First-principles data

| Formula | Space group | Theory | Result |
|---|---|---|---|
| LiCaMgSiN$_3$ | C2/m, No. 12 | r2SCAN | electron effective mass 1.00 m_0 |
| MgPdCu | Cm | r2SCAN | mean Bader basin volume V$_{Bader}$ of Mg 5.4 Å³; mean Bader basin volume V$_{Bader}$ of Pd 22.4 Å³; mean Bader basin volume V$_{Bader}$ of Cu 15.3 Å³ |
| BaCo$_{12}$B$_6$ | R$\bar{3}$m, No. 166 | r2SCAN | shortest Co–B bond length 2.03 Å; shortest Ba–B bond length 3.11 Å |
| La$_2$Al$_2$Se | R$\bar{3}$m, No. 166 | r2SCAN+rVV10 | L* value 73; a* 3; b* coordinate in CIELAB colour space 6; C*$_{ab}$ 7 |
| Pb$_3$Mn$_3$(TeO$_6$)(PO$_4$)$_2$ | P321, No. 150 | r2SCAN+U | magnitude of the spin contribution to the manganese magnetic moment in the presence of SOC 4.06 μB; net spin magnetic moment including spin–orbit interaction 5.00 μB per formula unit |
| V2P | P-62m | r2SCAN | enthalpy of formation -0.85 eV per atom |
| CrNbF$_6$ | P$\bar{1}$, No. 2 | HSE06 | largest unsigned sphere-projected magnetic moment among chromium sites 3.15 μB; largest unsigned sphere-projected magnetic moment among niobium sites 0.48 μB |
| AuCu3-type USn$_3$ | - | r2SCAN | tin 5p occupation number per atom 2.4; barycentre of the filled part of the Sn 5p band referenced to the Fermi energy -3.20 eV |
| C$_{32}$H$_{30}$Cu$_2$N$_6$O$_6$ | P$\bar{1}$, No. 2 | r2SCAN+rVV10 | nitrogen 2p occupation number per atom 3.5; centre of gravity of the occupied N 2p states with respect to the top of the valence band -5.06 eV; hydrogen 1s occupation number per atom 0.6; centre of gravity of the occupied H 1s states with respect to the top of the valence band -6.46 eV; copper 3d occupation number per atom 9.3; centre of gravity of the occupied Cu 3d states with respect to the top of the valence band -2.67 eV |
| alpha-Gd$_2$NCl$_3$ | - | r2SCAN | VB1–VB2 splitting in the spin channel of the VBM 0.00 eV |
| Ta$_8$Rh | I4/mmm, No. 139 | r2SCAN | tantalum 5d occupation number per atom 4.0; barycentre of the filled part of the Ta 5d band referenced to the Fermi energy -1.93 eV; rhodium 4d occupation number per atom 8.2; barycentre of the filled part of the Rh 4d band referenced to the Fermi energy -3.23 eV |
| Ca$_3$In$_3$SnBi$_2$ | P$\bar{6}$2m, No. 189 | r2SCAN+rVV10 | calculated band gap with SOC 0.00 eV |
| MnTi4S8 | C2/m | r2SCAN | manganese 3d occupation number per atom 5.3; barycentre of the filled part of the Mn 3d band referenced to the Fermi energy -3.43 eV; titanium 3d occupation number per atom 2.7; barycentre of the filled part of the Ti 3d band referenced to the Fermi energy -3.46 eV; sulfur 3p occupation number per atom 4.6; barycentre of the filled part of the S 3p band referenced to the Fermi energy -3.79 eV |
| CoV$_5$O$_{12}$ | P1, No. 1 | r2SCAN+U | enthalpy of formation -2.26 eV per atom |
| CsInPu$_2$Cl$_8$ | P2/m, No. 10 | r2SCAN+U | mean Bader basin volume V$_{Bader}$ of Cs 38.4 Å³; mean Bader basin volume V$_{Bader}$ of In 33.5 Å³; mean Bader basin volume V$_{Bader}$ of Pu 21.1 Å³; mean Bader basin volume V$_{Bader}$ of Cl 36.2 Å³ |
| Ta$_2$NbCr | P4/mmm, No. 123 | r2SCAN | tantalum 5d occupation number per atom 3.9; barycentre of the filled part of the Ta 5d band referenced to the Fermi energy -1.98 eV; niobium 4d occupation number per atom 4.4; barycentre of the filled part of the Nb 4d band referenced to the Fermi energy -1.84 eV; chromium 3d occupation number per atom 5.2; barycentre of the filled part of the Cr 3d band referenced to the Fermi energy -1.49 eV |